crystal & symmetry & system & functional & remark & result & measured \\
\hline
NaMgSb & F$\bar{4}$3m & - & DFT-PBEsol & doubtful & static ε$_r$ 14.1 & - \\
BaRuAs & P4/nmm & - & WC & doubtful: it relaxed to a cell whose proportions differ from the given one's by over 8% & near-Fermi-level density of states (DOS, window half-width ≈ 0.2 eV) 0.779 states/eV per atom & - \\
PdAlTe4 & C2/m & -1.6% biaxial strain in the (001) plane & PET-OMAD-S (machine-learned potential) & - & frequency of the lowest Γ-point optical mode (negative values denote imaginary frequencies) 52.86 cm-1 & - \\
Zr$_4$InAl & P$\bar{6}$m2 & - & LAK & - & near-Fermi-level density of states (DOS, window half-width ≈ 0.2 eV) 0.935 states/eV per atom & - \\
Cs6Au4BrCl & I4/mmm & - & r2SCAN+D3(BJ) & - & average volume per atom 37.5 A^3/atom & - \\
TiInSi & Cmcm & - & DFT-PBEsol & - & near-Fermi-level density of states (DOS, window half-width ≈ 0.2 eV) 0.490 states/eV per atom; G$_H$ 54.03 GPa; E$_{Hill}$ 139.0 GPa; ħω_p (directional average) 4.153 eV; direction-averaged ρλ 16.08 10⁻¹⁶ Ω m²; ν$_{VRH}$ 0.286 & - \\
Cd$_3$Zn$_3$Se$_2$Te$_4$ & Cm & - & DFT-r2SCAN & - & average distance between Se and its 4 nearest neighbours 2.612 Å & - \\
Rh4NiIrAl6 & I4/mmm, tetragonal & - & DFT-PBEsol & - & near-Fermi-level density of states (DOS, window half-width ≈ 0.4 eV) 0.392 states/eV per atom; G$_H$ 87.99 GPa; E$_{Hill}$ 231.7 GPa; c$_{11}$ 354.6 GPa; c$_{12}$ 109.8 GPa; c$_{13}$ 165.9 GPa & - \\
Ta$_4$Co$_7$Rh & P$\bar{1}$ & - & DFT-r2SCAN & - & polycrystalline longitudinal sound velocity 5.429 km s⁻¹; polycrystalline transverse sound velocity 2.779 km s⁻¹; elastic-constant Debye temperature T$_D$ 396.1 K & - \\
Ba$_2$P & Fm$\bar{3}$m & - & DFT (LDA) & - & near-Fermi-level density of states (DOS, window half-width ≈ 0.2 eV) 0.888 states/eV per atom; mean Fermi velocity ⟨v$_F$⟩ 3.198 10⁵ m/s; G$_H$ 8.91 GPa; E$_{Hill}$ 24.64 GPa; c$_{11}$ 61.96 GPa; c$_{12}$ 21.69 GPa & - \\
CdZn5STe5 & Cm & - & rev-vdW-DF2 & - & average volume per atom 28.8 A^3/atom & - \\
PdIn$_2$ & P4/nmm & - & DFT-HSE06 & - & near-Fermi-level density of states (DOS, window half-width ≈ 0.2 eV) 0.214 states/eV per atom & - \\
RuP$_4$ & P2$_1$/c & using the CdP$_4$ cell parameters & HSE06@PBE & - & calculated electronic band gap 1.34 eV & unstrained RuP4 (r, CdP4 type, P21/c): band gap = 0.38 eV (powder, 300 to 500 K, thermal gap, twice the resistivity activation energy, resistivity vs temperature) \\
PtPbS2Se & C2/m & - & rVV10 & - & average of the 4 shortest interatomic distances from the Pb site 2.635 Å & - \\
Mg4SSeTe2 & Amm2 & - & r2SCAN+SOC & - & electron band mass 0.27 m₀ & - \\
Sr$_3$CaO$_4$ & Pm$\bar{3}$m & uniaxial ε_[001] = +1%, ε$_⊥$ = 0 & DFT-HSE06 & - & calculated E$_g$ (direct) 4.822 eV; elastic strain energy 0.724 meV/atom; stress along the uniaxial loading direction (positive for tension) 1.729 GPa & - \\
LiAuTe & F-43m & - & PET-MAD-S 1.6 (machine-learned potential) & without LO-TO splitting & highest Γ-point phonon frequency 211 cm-1 & - \\
A15 Mo$_3$Ir & - & at 5 GPa & DFT-r2SCAN & - & frequency of the lowest Γ-point optical mode (negative values denote imaginary frequencies) 89.15 cm-1 & - \\
Ca$_4$SSe$_3$ & Cmmm & (001) plane strained biaxially by -3.6% & DFT-r2SCAN & - & frequency of the lowest Γ-point optical mode (negative values denote imaginary frequencies) 86.08 cm-1; average high-frequency dielectric constant 5.096; orientationally averaged refractive index in the long-wavelength limit 2.257 & - \\
InGaZnO4 & R3m & +3% shear strain between [0001] and [11-20] & PBEsol on HSE06 bands with spin–orbit coupling & - & mean mobility of electrons over crystal directions at room temperature 325.9 cm²/Vs & InGaZnO4 (amorphous): electron mobility = 19 cm²/(V s) (Hall mobility, high-quality film, annealed at 400 C) \\
Pb6SeSTe4 & C2/m & - & DFT-r2SCAN & - & calculated electronic band gap 0.93 eV & - \\
TaZr2 & P6/mmm & - & DFT-r2SCAN & without LO-TO splitting & highest Γ-point phonon frequency 181 cm-1 & - \\
CdSb$_2$ & Pna2$_1$ & - & DFT-HSE06 & - & calculated E$_g$ (direct) 1.177 eV & - \\
ScInF4 & C2/c, monoclinic & - & DFT-PBEsol & - & polycrystalline transverse sound velocity 2.184 km s⁻¹; elastic-constant Debye temperature T$_D$ 283.4 K & - \\
Ru4Al3Si & Pmmm & - & PET-OMat-S (machine-learned potential) & - & G$_H$ 114.1 GPa; E$_{Hill}$ 289.9 GPa; ν$_{VRH}$ 0.271; polycrystalline longitudinal sound velocity 6.721 km s⁻¹; polycrystalline transverse sound velocity 3.770 km s⁻¹; elastic-constant Debye temperature T$_D$ 527.6 K & - \\
Ga2AlPSb2 & I-4m2 & - & PET-MAD-S 1.6 (machine-learned potential) & - & frequency of the lowest Γ-point optical mode (negative values denote imaginary frequencies) 61.39 cm-1 & - \\
NiRhF$_6$ & R$\bar{3}$ & - & DFT-PBEsol & - & calculated electronic band gap 0.00 eV & - \\
BaSrB$_2$S$_5$ & P1 & - & DFT-r2SCAN & - & static ε$_r$ 7.9 & - \\
CuAlSe$_2$ & P4$_2$/m & +2.25% biaxial (001) strain at constant perpendicular cell length & DFT-PBEsol & - & frequency of the lowest Γ-point optical mode (negative values denote imaginary frequencies) 42.04 cm-1 & - \\
LaYAl$_2$ & P4/mmm & - & HISS & doubtful & mean Fermi velocity ⟨v$_F$⟩ 5.758 10⁵ m/s & - \\
MoAuZn & P4mm & - & DFT-r2SCAN & - & near-Fermi-level density of states (DOS, window half-width ≈ 0.2 eV) 0.580 states/eV per atom; ħω_p (directional average) 5.668 eV; ħω_p,ab 6.123 eV; c-axis Drude plasma frequency 4.624 eV; direction-averaged ρλ 9.764 10⁻¹⁶ Ω m²; ρ$_{0λ}$ within the basal plane 8.474 10⁻¹⁶ Ω m² & - \\
ZrO$_2$ & C2/m & - & DFT-HSE06 & - & average distance between Zr and its 6 nearest neighbours 2.116 Å & - \\